DFT results

When Sc substituting for Al in α-Al₂O₃ (net charge: -1, unpaired electrons: 1) is calculated with PBEsol (remark: sensitive to a small gap between the defect's levels), the Sc self-force constant along the softest principal axis is 12.9 eV/Å², the middle eigenvalue of the on-site force-constant matrix of Sc is 23.2 eV/Å² and the maximum principal value of the onsite force-constant tensor Φ_ii of the scandium atom is 23.2 eV/Å².